{"formula": "amorphous Si4O5N2", "case": "one Kr atom, at one cell's bottleneck, in a ring of 8 Si, 3 N and 5 O atoms, centred 1.86 Å from the nearest atom of the undisturbed glass, closest contact Kr to O 2.57 Å, at the transition state", "xc": "r²SCAN+rVV10", "remark": "a learned potential made the glass", "highest harmonic normal-mode frequency of the gas species with the glass network fixed [1/cm]": 200, "2nd highest harmonic frequency of the guest (host atoms fixed) [1/cm]": 100}
{"formula": "organosilicate glass (SiCOH) with two methyl groups to three Si (modelled as Si27C18O45H54)", "case": "one CO2 molecule, at one cell's bottleneck, centred 1.99 Å from the nearest atom of the undisturbed glass, closest contact O to H 2.29 Å, at the transition state", "xc": "r²SCAN+rVV10", "remark": "the glass is a bond-switching model; one of the path's saddles is unconfirmed, so the barrier may be too low; a lower path may be missing", "highest harmonic normal-mode frequency of the gas species with the glass network fixed [1/cm]": 2410, "2nd highest harmonic frequency of the guest (host atoms fixed) [1/cm]": 1360, "3rd highest guest harmonic frequency in the frozen-host approximation [1/cm]": 640, "4th highest guest harmonic frequency in the frozen-host approximation [1/cm]": 630, "5th highest guest harmonic frequency in the frozen-host approximation [1/cm]": 160, "6th highest guest harmonic frequency in the frozen-host approximation [1/cm]": 120}
{"formula": "amorphous organosilica (SiCOH) with a quarter of its siloxane linkages replaced by Si-CH2-Si (represented by Si32C16O48H32)", "case": "one NH3 molecule, static geometry at the minimum-energy site of one simulation cell, centre 2.43 Å from the closest atom of the guest-free glass, closest contact H···O = 2.31 Å", "xc": "r²SCAN+rVV10", "remark": "the glass is a bond-switching model", "7th highest guest harmonic frequency in the frozen-host approximation [1/cm]": 300, "8th highest guest harmonic frequency in the frozen-host approximation [1/cm]": 230, "9th highest guest harmonic frequency in the frozen-host approximation [1/cm]": 130, "10th highest guest harmonic frequency in the frozen-host approximation [1/cm]": 110, "11th highest guest harmonic frequency in the frozen-host approximation [1/cm]": 60}
{"formula": "densified a-SiO2", "case": "one HCl molecule, saddle-point configuration at one amorphous cell's Si10O10 ring bottleneck, nearest atom 2.08 Å from the center in the gas-free matrix, minimum penetrant–matrix distance H–O 1.97 Å", "xc": "r²SCAN+rVV10", "remark": "the glass is a bond-switching model; for the intact gas, which may also react with the glass", "highest harmonic normal-mode frequency of the gas species with the glass network fixed [1/cm]": 2790, "2nd highest harmonic frequency of the guest (host atoms fixed) [1/cm]": 640, "3rd highest guest harmonic frequency in the frozen-host approximation [1/cm]": 330, "4th highest guest harmonic frequency in the frozen-host approximation [1/cm]": 270, "5th highest guest harmonic frequency in the frozen-host approximation [1/cm]": 180}
{"formula": "a-SiCN:H (39 at.% H, Si36N22C28H54)", "case": "one CO2 molecule, static geometry at the minimum-energy site of one simulation cell, centre 2.51 Å from the closest atom of the guest-free glass, closest contact O···H = 2.20 Å", "xc": "r²SCAN+rVV10", "remark": "the glass is a bond-switching model; for the intact gas, which may also react with the glass", "7th highest guest harmonic frequency in the frozen-host approximation [1/cm]": 60, "8th highest guest harmonic frequency in the frozen-host approximation [1/cm]": 50, "9th highest guest harmonic frequency in the frozen-host approximation [1/cm]": 50}
{"formula": "organosilicate glass (SiCOH) with one methyl group to three Si (modelled as Si30C10O55H30)", "case": "one H2 molecule, at one cell's bottleneck, centred 2.11 Å from the nearest atom of the undisturbed glass, closest contact H to H 2.25 Å, at the transition state", "xc": "r²SCAN+rVV10", "remark": "the glass is a bond-switching model; the top is approximate, as no saddle converged", "highest harmonic normal-mode frequency of the gas species with the glass network fixed [1/cm]": 4440, "2nd highest harmonic frequency of the guest (host atoms fixed) [1/cm]": 560, "3rd highest guest harmonic frequency in the frozen-host approximation [1/cm]": 340, "4th highest guest harmonic frequency in the frozen-host approximation [1/cm]": 280, "5th highest guest harmonic frequency in the frozen-host approximation [1/cm]": 140}
{"formula": "hydrogenated amorphous silicon nitride (a-SiN:H, 20 at.% H, Si44N62H26 supercell)", "case": "one Ne atom, static geometry at the minimum-energy site of one simulation cell, centre 2.12 Å from the closest atom of the guest-free glass, closest contact Ne···H = 2.16 Å", "xc": "r²SCAN+rVV10", "remark": "the glass is a bond-switching model", "highest harmonic normal-mode frequency of the gas species with the glass network fixed [1/cm]": 160, "2nd highest harmonic frequency of the guest (host atoms fixed) [1/cm]": 100, "3rd highest guest harmonic frequency in the frozen-host approximation [1/cm]": 70}
{"formula": "glassy Al2SiO5", "case": "one H2O molecule, static geometry at the minimum-energy site of one simulation cell, centre 1.87 Å from the closest atom of the guest-free glass, closest contact H···O = 1.39 Å", "xc": "r²SCAN+rVV10", "remark": "a learned potential made the glass; for the intact gas, which may also react with the glass", "highest harmonic normal-mode frequency of the gas species with the glass network fixed [1/cm]": 2980, "2nd highest harmonic frequency of the guest (host atoms fixed) [1/cm]": 2030, "3rd highest guest harmonic frequency in the frozen-host approximation [1/cm]": 1600, "4th highest guest harmonic frequency in the frozen-host approximation [1/cm]": 1260, "5th highest guest harmonic frequency in the frozen-host approximation [1/cm]": 1160, "6th highest guest harmonic frequency in the frozen-host approximation [1/cm]": 860}
{"formula": "fluorine-doped silicate glass (SiOF) with 7 at% F (Si36F8O68 supercell)", "case": "one N2 molecule, saddle point at one simulation cell's bottleneck, Si9O9 ring, centered 1.68 Å from the closest atom of the pristine glass, closest contact N···F = 2.48 Å", "xc": "r²SCAN+rVV10", "remark": "the glass is a bond-switching model", "highest harmonic normal-mode frequency of the gas species with the glass network fixed [1/cm]": 2490, "2nd highest harmonic frequency of the guest (host atoms fixed) [1/cm]": 280, "3rd highest guest harmonic frequency in the frozen-host approximation [1/cm]": 260, "4th highest guest harmonic frequency in the frozen-host approximation [1/cm]": 180, "5th highest guest harmonic frequency in the frozen-host approximation [1/cm]": 130}
{"formula": "methylated silica glass (SiCOH) with equal numbers of methyl groups and Si atoms (simulation cell Si22C22O33H66)", "case": "one N2 molecule, saddle-point configuration at one amorphous cell's bottleneck, nearest atom 1.94 Å from the bottleneck center in the gas-free matrix, minimum penetrant–matrix distance N–H 2.44 Å", "xc": "r²SCAN+rVV10", "remark": "the glass is a bond-switching model; what the saddle joins is unconfirmed; a lower path may be missing; the top is approximate, as no saddle converged", "highest harmonic normal-mode frequency of the gas species with the glass network fixed [1/cm]": 2490, "2nd highest harmonic frequency of the guest (host atoms fixed) [1/cm]": 160, "3rd highest guest harmonic frequency in the frozen-host approximation [1/cm]": 150, "4th highest guest harmonic frequency in the frozen-host approximation [1/cm]": 130, "5th highest guest harmonic frequency in the frozen-host approximation [1/cm]": 120}
{"formula": "amorphous SiO2 with one OH group to six Si (modelled as Si36O75H6)", "case": "one HCl molecule, at one cell's lowest site, centred 3.33 Å from the nearest atom of the undisturbed glass, closest contact H to O 2.00 Å, at rest", "xc": "r²SCAN+rVV10", "remark": "the glass is a bond-switching model", "highest harmonic normal-mode frequency of the gas species with the glass network fixed [1/cm]": 2670, "2nd highest harmonic frequency of the guest (host atoms fixed) [1/cm]": 500, "3rd highest guest harmonic frequency in the frozen-host approximation [1/cm]": 400, "4th highest guest harmonic frequency in the frozen-host approximation [1/cm]": 80, "5th highest guest harmonic frequency in the frozen-host approximation [1/cm]": 70, "6th highest guest harmonic frequency in the frozen-host approximation [1/cm]": 40}
{"formula": "amorphous Nb2O5", "case": "one H2 molecule, at one cell's bottleneck, in a ring of 5 Nb and 5 O atoms, centred 1.75 Å from the nearest atom of the undisturbed glass, closest contact H to O 2.12 Å, at the transition state", "xc": "r²SCAN+rVV10", "remark": "a learned potential made the glass", "highest harmonic normal-mode frequency of the gas species with the glass network fixed [1/cm]": 4500, "2nd highest harmonic frequency of the guest (host atoms fixed) [1/cm]": 920, "3rd highest guest harmonic frequency in the frozen-host approximation [1/cm]": 640, "4th highest guest harmonic frequency in the frozen-host approximation [1/cm]": 430, "5th highest guest harmonic frequency in the frozen-host approximation [1/cm]": 320}